Simulation summary

According to PBEsol, the band of the Si-N stretch of NH2 bonded to Si (mixed with the motion of the slab's own bonds; 6 modes per cell) on amorphous Si3N4 with 4.3 NH2 and 4.3 NH per nm² (1.2 nm² cell) (remark: such values missed their lab check in r2SCAN+rVV10; one small patch, and a learned potential made the glass) has an intensity-weighted mean harmonic frequency of 790 1/cm.

At the PBEsol on r2SCAN geometries level, Mn_i migration in IrO2 [P4_2/mnm] (remark: not checked against measurements) shows an activation energy for migration in the [001] direction of 0.34 eV, a migration energy for three-dimensional diffusion of 1.95 eV and a solution energy at the highest saddle point, relative to bulk Mn of 2.10 eV.

According to ωB97M-V/SMD//B3LYP-D4 with 12 explicit outer waters, [La(C5H7O2)(OH)(H2O)5]⁺(aq) (dodecahedral, singlet, ligand bound by 2 carbonyl O; ligand, in any protonation state: acetylacetonate) has a total intrinsic atomic orbital (IAO) charge on the outer waters of 0.01 e.

According to PBEsol, the band of the bend of OH bonded to Ga (2 modes per cell) at the reacting site before the step Ga-O-H* + HfCl4 → Ga-O-HfCl3* + HCl (earlier: GaMe3 binds at O-H and loses Me as CH4, then H2O replaces the grafted group's Me with OH, releasing CH4 (twice)) on low-cristobalite SiO2(101) (single-silanol coverage: 4.9 nm⁻²) (1.6 nm² surface cell) (remark: such values missed their lab check in r2SCAN+rVV10; another conformer than in r2SCAN+rVV10) has an intensity-weighted mean harmonic frequency of 884 1/cm.